| Crystal | System | Method | Remark | BDE at 0 K [eV] |
|---|---|---|---|---|
| the gas-phase dissociation Cu(acac)2 → Cu(acac) + acac | acac: acetylacetonato | PBE0-D3(BJ)//ωB97X-D3(BJ) | not checked against measurements | 3.17 |
| the gas-phase dissociation MoSCl3 → MoCl3 + S | - | CCSD(T)//ωB97X-D3(BJ) | not checked against measurements; some of this molecule's thresholds have a large triples correction | 4.11 |
| gas-phase dissociation ZrCl3(NEt2) → ZrCl3 + NEt2 | - | B2GP-PLYP-D3(BJ)//ωB97X-D3(BJ) | not checked against measurements | 4.05 |
| reaction W(NH$_{3}$)(g) → W(g) + NH$_{3}$(g) | - | ωB97M-V//ωB97X-D3(BJ) | not checked against measurements; a ground state's spin is unsure | 1.18 |
| gas-phase dissociation InMe(vinyl) → In(vinyl) + CH3 | - | B2GP-PLYP-D3(BJ)//ωB97X-D3(BJ) | not checked against measurements | 0.96 |
| reaction ZrF(NH$_{2}$)(g) → ZrF(g) + NH$_{2}$(g) | - | B2GP-PLYP-D3(BJ)//ωB97X-D3(BJ) | not checked against measurements; a ground state's spin is unsure; spin-contaminated | 4.30 |
| reaction Ni(OAc)(g) → Ni(g) + OAc(g) | - | ωB97M-V//ωB97X-D3(BJ) | not checked against measurements | 4.13 |
| CuHF → CuH + F (gas phase) | - | r2SCAN-D4//ωB97X-D3(BJ) | not checked against measurements | 3.52 |
| GeOBr → GeBr + O (gas phase) | - | ωB97M-V//ωB97X-D3(BJ) | not checked against measurements | 3.97 |
| the gas-phase dissociation SiCl2(SMe2) → SiCl(SMe2) + Cl | - | r2SCAN-D4//ωB97X-D3(BJ) | not checked against measurements | 4.19 |
| NbF$_{4}$Cl → NbF$_{3}$Cl + F (gas phase) | - | B2GP-PLYP-D3(BJ)//ωB97X-D3(BJ) | not checked against measurements | 5.13 |
| SiFClBrI → SiFBrI + Cl (gas phase) | - | B2GP-PLYP-D3(BJ)//ωB97X-D3(BJ) | not checked against measurements | 4.53 |